Within r²SCAN, BiGaO3 in Pcca is found to have an elastic tensor component C44 of 51.0 GPa, an elastic tensor component C55 of 30.6 GPa and an elastic tensor component C66 of 59.3 GPa.

Within r²SCAN, Er2 Zn17 in R-3m, rhombohedral is found to have a real relative permittivity (n² − k²) at 633 nm of -0.92 and an imaginary part of the dielectric constant at a wavelength of 633 nm of 28.

Within r2SCAN+rVV10 shifted to the HSE06 gap, Bi1 K1 Yb1 in P4/nmm, tetragonal is found to have a long-wavelength limit of the optical refractive index n_∞ of 2.71, an electronic contribution to the dielectric constant of 7.33, a refractive index n (λ = 589 nm) of 2.76, an optical anisotropy Δn in the long-wavelength limit of 0.206, a 589 nm birefringence of 0.171 and a lowest photon energy with direct absorption coefficient α_dir ≥ 1 μm⁻¹ of 1.35 eV.

Within r²SCAN, Al9 Pd3 Sc2 in C2/c, monoclinic is found to have a Pd–Al nearest-neighbor distance of 2.49 angstrom and a Sc–Al nearest-neighbor distance of 2.95 angstrom.

Dy1 Mg1 Pd1 in P-62m, hexagonal was studied in r²SCAN, where its plasma frequency ω_p equals 3.43 eV, its rms electron group velocity at E_F equals 3.37 ×10⁵ m/s, its product of resistivity and mean free path equals 16.3 ×10⁻¹⁶ Ω m², its min. plasma freq. equals 2.88 eV, its maximum Drude plasma frequency equals 4.32 eV and its resistivity scaling figure of merit ρλ for the best axis equals 10.4 ×10⁻¹⁶ Ω m².

Within r²SCAN, Li3 Np1 S6 V2 in C2/m, monoclinic is found to have a V_zz(V) of -4.41 ×10²¹ V/m², an asymmetry parameter η of the V EFG tensor of 0.56, a magnitude of C_Q(V) of 5.54 MHz and a max. NQR freq. (V) of 1.15 MHz.

Co1 Ni2 S4 in Imma, orthorhombic was studied in HSE, where its calculated energy band gap equals 0.00 eV. Experiment gives Co1 Ni2 S4 (spinel, Fd-3m) a band gap of 0 eV (metallic, no gap).

Within r2SCAN+rVV10 shifted to the HSE06 gap, Br12 Cs4 Sn3 Sr1 in Im-3m, cubic is found to have a direct absorption coefficient at 589 nm of 2.7 per μm and a η_max of an ideal 0.5 μm thick solar cell (direct transitions only) of 21.8 %.

Eu3 O7 Os1 in Cmcm, orthorhombic was studied in r²SCAN, where its total DOS at the Fermi energy calculated with SOC equals 0.67 per eV per atom.

Within r²SCAN, Ca4 Ge2 Sn5 in P2/m, monoclinic is found to have a Ca 3d PDOS at E_F (states/eV/Ca atom) of 0.28, a Sn 5s PDOS at E_F (states/eV/Sn atom) of 0.053, a Sn 5p PDOS at E_F (states/eV/Sn atom) of 0.36, a Ge 4s PDOS at E_F (states/eV/Ge atom) of 0.057 and a Ge 4p PDOS at E_F (states/eV/Ge atom) of 0.24.

SrCaAg in Cmcm was studied in r²SCAN, where its Ca–Ag nearest-neighbor distance equals 3.10 angstrom and its Sr–Ag nearest-neighbor distance equals 3.34 angstrom.

Within r2SCAN+U, Na2 O9 P2 Sr1 V1 in Pnma, orthorhombic is found to have an effective hole mass parallel to b of 11 mₑ and an a-axis hole effective mass of 19 mₑ.

La(SeO4)Cl in C2/m was studied in r²SCAN, where its calculated E_g^dir equals 3.86 eV.

Within r2SCAN+rVV10, Ge2 Se3 Sn1 in P3m1, trigonal is found to have a V_zz(Sn) of -4.34 ×10²¹ V/m² and an asymmetry parameter η of the Sn EFG tensor of 0.00.

Hf1 Rh6 Sb1 in P4/mmm, tetragonal was studied in r²SCAN, where its formation energy from the elements equals -0.53 eV per atom.

Hf1 I6 Ru1 in P-31m, trigonal was studied in r2SCAN+rVV10, where its calculated E_g^dir equals 1.43 eV and its calculated band gap including spin-orbit coupling equals 1.34 eV.